First-principles data

Eu2ZnAl7 [P4mm] was studied in DFT (r2SCAN), where its average Bader volume per Eu atom equals 20.7 Å^3, its average Bader volume per Zn atom equals 25.7 Å^3 and its average Bader volume per Al atom equals 19.4 Å^3.

monoclinic RbAtBr4 [C2/c, No. 15] was studied in r²SCAN+rVV10, where its average Bader volume per Rb atom equals 30.1 Å^3, its average Bader volume per At atom equals 32.5 Å^3 and its average Bader volume per Br atom equals 38.7 Å^3.

Within DFT (r2SCAN), rhombohedral V3Fe3Al2 [R3m, No. 160] is found to have an average Bader volume per V atom of 10.8 Å^3, an average Bader volume per Fe atom of 16.8 Å^3 and an average Bader volume per Al atom of 6.8 Å^3.

trigonal TaNb3Ga2B2 [P3m1, No. 156] was studied in DFT (r2SCAN), where its average Bader volume per Ta atom equals 14.4 Å^3, its average Bader volume per Nb atom equals 14.2 Å^3, its average Bader volume per Ga atom equals 19.8 Å^3 and its average Bader volume per B atom equals 11.9 Å^3.

orthorhombic Pd3Se [Immm, No. 71] was studied in DFT (r2SCAN), where its average Bader volume per Pd atom equals 15.7 Å^3 and its average Bader volume per Se atom equals 15.8 Å^3.

monoclinic Tl5I6 [C2/m, No. 12] was studied in r²SCAN+rVV10, where its average Bader volume per Tl atom equals 31.5 Å^3 and its average Bader volume per I atom equals 49.7 Å^3.

orthorhombic CuOsF7 [Imma, No. 74] was studied in r²SCAN+U, where its average Bader volume per Cu atom equals 8.9 Å^3, its average Bader volume per Os atom equals 10.5 Å^3 and its average Bader volume per F atom equals 14.8 Å^3.

Within r²SCAN+rVV10, rhombohedral GeVTe3 [R-3, No. 148] is found to have an average Bader volume per Ge atom of 19.5 Å^3, an average Bader volume per V atom of 12.6 Å^3 and an average Bader volume per Te atom of 36.3 Å^3.

Within DFT (r2SCAN), La2CuZnAl6 [P4mm] is found to have an average Bader volume per La atom of 23.0 Å^3, an average Bader volume per Cu atom of 25.4 Å^3, an average Bader volume per Zn atom of 25.2 Å^3 and an average Bader volume per Al atom of 17.1 Å^3.

Within DFT (r2SCAN), tetragonal TiFeGe [I4/mmm, No. 139] is found to have an average Bader volume per Ti atom of 10.8 Å^3, an average Bader volume per Fe atom of 12.5 Å^3 and an average Bader volume per Ge atom of 20.2 Å^3.

Within DFT (r2SCAN), monoclinic Ti3VS4 [P2/m, No. 10] is found to have an average Bader volume per Ti atom of 10.1 Å^3, an average Bader volume per V atom of 10.4 Å^3 and an average Bader volume per S atom of 20.4 Å^3.

Within DFT (r2SCAN), ZrNiAl [Pnma] is found to have an average Bader volume per Zr atom of 14.7 Å^3, an average Bader volume per Ni atom of 23.3 Å^3 and an average Bader volume per Al atom of 9.8 Å^3.

orthorhombic PdAl7 [Cmcm, No. 63] was studied in DFT (r2SCAN), where its average Bader volume per Pd atom equals 25.1 Å^3 and its average Bader volume per Al atom equals 14.3 Å^3.

Sc5Pt4Au [P4/mmm] was studied in DFT (r2SCAN), where its average Bader volume per Sc atom equals 10.2 Å^3, its average Bader volume per Pt atom equals 25.6 Å^3 and its average Bader volume per Au atom equals 26.7 Å^3.

pyrochlore Nd2Ru2O7 was studied in DFT (r2SCAN), where its average Bader volume per Nd atom equals 15.7 Å^3, its average Bader volume per Ru atom equals 11.3 Å^3 and its average Bader volume per O atom equals 12.3 Å^3.

Mn2Pd3Pt2 [C2/m] was studied in DFT (r2SCAN), where its average Bader volume per Mn atom equals 10.4 Å^3, its average Bader volume per Pd atom equals 15.7 Å^3 and its average Bader volume per Pt atom equals 18.2 Å^3.

orthorhombic Fe2OCl2 [Fddd, No. 70] was studied in r²SCAN+U, where its average Bader volume per Fe atom equals 11.0 Å^3, its average Bader volume per O atom equals 13.2 Å^3 and its average Bader volume per Cl atom equals 24.9 Å^3.

Mg7Al [I4/mmm] was studied in DFT (r2SCAN), where its average Bader volume per Mg atom equals 16.6 Å^3 and its average Bader volume per Al atom equals 57.2 Å^3.

Within r²SCAN+rVV10, AgNb2Se4 [P3m1] is found to have an average Bader volume per Ag atom of 21.1 Å^3, an average Bader volume per Nb atom of 14.2 Å^3 and an average Bader volume per Se atom of 24.9 Å^3.

monoclinic La11Co4Ge6 [C2/m, No. 12] was studied in DFT (r2SCAN), where its average Bader volume per La atom equals 25.7 Å^3, its average Bader volume per Co atom equals 19.2 Å^3 and its average Bader volume per Ge atom equals 33.1 Å^3.

Within DFT (r2SCAN), monoclinic MgBeSe2 [Cm, No. 8] is found to have an average Bader volume per Mg atom of 6.7 Å^3, an average Bader volume per Be atom of 2.5 Å^3 and an average Bader volume per Se atom of 38.2 Å^3.

Within DFT (r2SCAN), cubic VSi [P213, No. 198] is found to have an average Bader volume per V atom of 10.3 Å^3 and an average Bader volume per Si atom of 15.8 Å^3.

tetragonal Mg5AuIn4 [P4/mmm, No. 123] was studied in DFT (r2SCAN), where its average Bader volume per Mg atom equals 7.6 Å^3, its average Bader volume per Au atom equals 32.9 Å^3 and its average Bader volume per In atom equals 36.6 Å^3.

Within DFT (r2SCAN), Mn2Rh3Ir3 [Pmmm] is found to have an average Bader volume per Mn atom of 9.3 Å^3, an average Bader volume per Rh atom of 14.3 Å^3 and an average Bader volume per Ir atom of 16.3 Å^3.